formula  case  method  shortest nonbonded H···H distance between adsorbate and surface [Å]
Ta(NMe2)5 adsorbed on Si(100)-(2×1), with one NH2 and one H on each dimer, and every NH2 on the same side of the row  coverage 0.85 per nm², intact  r2SCAN+rVV10  2.15